First-principles data

Task: estimate the CCSD(T)//ωB97X-D3(BJ) result for the gas-phase ion-pair formation e⁻ + AlCpCl2 → AlCl2⁻ + Cp⁺ + e⁻ (remark: not checked against measurements).
Answer: 0 K thermochemical threshold energy 9.47 eV